Calculated properties

HSE06 ΔSCF on r2SCAN+rVV10 geometries gives a surface Zr atom (bonded to 8 O; 1.9 Å below the adsorbate-free surface's top heavy atom) beside reacted B2H6 (rearranged) on hydroxylated monoclinic ZrO2(-111), with 4.5 bridging OH per nm² (coverage 0.75 per nm²) (remark: its lab check passed, but had no case like this; its calibration, in a metal, may not carry over; other products may be lower; less sure for a transition metal in a compound) a Zr 3d5/2 binding energy (referenced to the vacuum level of the adsorbate-free surface, calibrated to one measured line) of 186.35 eV.